| formula | symmetry | system | theory | remark | result |
|---|---|---|---|---|---|
| tetragonal HgInGa4Te8 | P-42m, #111 | - | PET-MAD-S 1.6 (machine-learned potential) | - | V/N 32.9 Å^3/atom |
| monoclinic Ru2As3P | Pm, #6 | -2.4% biaxial strain in the (001) plane | GLLB-SC | - | calculated E_g 0.32 eV |
| SrBiCuS2Se | Cmcm | on the lattice of SrYCuS2Se | r²SCAN | doubtful | harmonic average of the effective mass of holes over crystal directions 1.142 mₑ |
| tetragonal W4Fe5Ge | P4/mmm, #123 | - | GGA-PBEsol | - | enthalpy of formation 0.08 eV per atom |
| orthorhombic CsRbMgI4 | Cmmm, #65 | - | GGA-PBEsol | doubtful | harmonic average of the effective mass of holes over crystal directions 1.071 mₑ |
| alpha-Sr2VO4 | I4/mmm, #139 | +0.75% biaxial strain in the (001) plane | r²SCAN | - | (001) out-of-plane strain -0.638 % |
| tetragonal LaFe4Al8 | I4/mmm, #139 | -1.5% biaxial strain in the (001) plane | GGA-PBEsol | - | strain energy per atom 6.644 meV atom⁻¹; ⟨σ_∥⟩ (tension positive) -4.750 GPa |
| trigonal Cs2PdNiH6 | P-3m1, #164 | - | r²SCAN | - | V/N 16.8 Å^3/atom |
| orthorhombic Ag2InF5 | Cmcm, #63 | - | N12 | doubtful: it includes the strain energy of another functional's geometry | enthalpy of formation -1.81 eV per atom |
| ScSbLa2O6 | R3 | - | GGA-PBEsol | doubtful | harmonic average of the effective mass of holes over crystal directions 5.389 mₑ |
| trigonal Sr3HfMn2O9 | P-3m1, #164 | - | SevenNet-l3i5 (machine-learned potential) | - | Hill shear modulus 87.32 GPa; polycrystalline Young's modulus (Hill) 214.9 GPa; Poisson's ratio ν_H in the Hill approximation 0.230; longitudinal wave speed c_L in a polycrystal 6.330 km/s; shear sound speed (polycrystalline) 3.747 km/s; Debye characteristic temperature from elastic data 534.2 K |
| orthorhombic TlAlO2 | Ima2, #46 | - | r²SCAN | doubtful | electron effective mass 0.57 mₑ |
| hexagonal Ti2NbCu6 | P6/mmm, #191 | at 4.5 GPa | SCAN+rVV10 | - | calculated E_g 0.00 eV |
| Ti2InN | R-3m | - | HSE06 | - | Debye characteristic temperature from elastic data 524.6 K |
| monoclinic Ge5SiC4 | Cm, #8 | - | PET-MAD-S 1.6 (machine-learned potential) | without LO-TO splitting | highest-frequency Γ mode without LO–TO splitting 1067 cm^-1 |
| tetragonal LuFeC2 | P4/nmm, #129 | - | GGA-PBEsol | - | elastic constant C13 122.7 GPa; elastic constant C33 396.7 GPa; elastic constant C44 72.73 GPa; max. atomic spin moment m_s 0.808 Bohr magnetons; Poisson's ratio ν_H in the Hill approximation 0.288; longitudinal wave speed c_L in a polycrystal 5.847 km/s |
| rhombohedral Cd2STe | R3m, #160 | R3m order with 50% unlike pairs | Stillinger-Weber (force field) | - | V/N 29.1 Å^3/atom |
| monoclinic In3Al2PSb4 | Cm, #8 | - | HSE06 | - | V/N 30.4 Å^3/atom |
| cubic Ag2HfSO6 | Fm-3m, #225 | - | GGA-PBEsol | doubtful | harmonic average of the effective mass of holes over crystal directions 3.029 mₑ |
| tetragonal MgAg2Zn | P4/mmm, #123 | on the lattice of MgAg2Sn | LDA | doubtful | average band velocity magnitude at E_F 11.63 10⁵ m/s |
| monoclinic C26H16Te2 | P21/c, #14 | - | rVV10 | doubtful | electron effective mass 1.46 mₑ |
| tetragonal BaNiPdP4 | I-4m2, #119 | -1.5% uniaxial strain along [100] | HSEsol | - | near-Fermi-level density of states (DOS, window half-width ≈ 0.2 eV) 0.221 states/eV per atom; strain energy per atom 0.985 meV atom⁻¹; uniaxial tensile stress (negative in compression) -0.936 GPa |
| tetragonal Tl2MnGeTe4 | I-42m, #121 | - | GGA-PBEsol | - | Debye characteristic temperature from elastic data 143.4 K |
| orthorhombic MgHf4TiNi6 | Imm2, #44 | -1% biaxial strain in the (001) plane | vdW-DF2 | - | calculated E_g 0.00 eV |